First-principles data

crystal & method & remark & reaction Gibbs energy, ΔrG, at T = 500 K and p = 1 bar [kJ/mol] & reaction Gibbs energy, ΔrG, at T = 700 K and p = 1 bar [kJ/mol] \\
\hline
the gas-phase reaction WOCl4(NH3) → WOCl4 + NH3 & ωB97M-V//PBE0-D3(BJ) & this method missed its lab check & 25 & -2 \\
gas-phase reaction Pt(PF3)3 → Pt(PF3)2 + PF3 & ωB97M-V//PBE0-D3(BJ) & not checked against measurements & 40 & 3 \\